[transition-state theory on r2SCAN+rVV10 with PBEsol's prefactor] isolated Cu adatom on Cu(111) with 0.25 ML of Ru substituted into the surface layer (remark: not checked against measurements; the slab's magnetism may be an artefact; the added element's arrangement is assumed; only a scale, as the barrier is under 3 kT): k_hop per path along the easiest direction (T = 100 °C) = 1.8e+11 s⁻¹, k_hop per path along the easiest direction (T = 250 °C) = 3.9e+11 s⁻¹, k_hop per path along the easiest direction (T = 400 °C) = 5.8e+11 s⁻¹
[transition-state theory on r2SCAN+rVV10] a single Ru adatom on two layers of pseudomorphic Ag on Ru(0001) (remark: not checked against measurements; the adatom is metastable, as it's lower once it enters or rearranges the surface; the added element's arrangement is assumed; the prefactor is assumed, and may be tenfold off; only a scale, as the barrier is under 3 kT): k_hop per path along the easiest direction (T = 25 °C) = 1.4e+12 s⁻¹, k_hop per path along the easiest direction (T = 100 °C) = 2.4e+12 s⁻¹, k_hop per path along the easiest direction (T = 250 °C) = 4.7e+12 s⁻¹, k_hop per path along the easiest direction (T = 400 °C) = 7.3e+12 s⁻¹